Simulation summary

DFT-LDA gives Ag₁₀NiPdSn₄ [Fmm2] (remark: doubtful: it includes the strain energy of another functional's geometry) an energy of mixing from Ag5NiSn2 and Ag5PdSn2 in the Pmm2 structure of 0.055 meV/atom.